Calculated properties

B4PAsSb2 (Pmm2) / r2SCAN+D3(BJ) / formation energy: 0.1 eV/atom